DFT results

At the r2SCAN+rVV10 level, Ti-substituted ZrO$_{2}$ with the tetragonal P42/nmc structure and an Ti cation fraction of 12.5% (clamped to the polar phase's (001) plane at 0% biaxial strain, in its own lowest orientation, one quasi-random Zr28Ti4O64 cell) shows an average Bader charge of O of -1.32 e.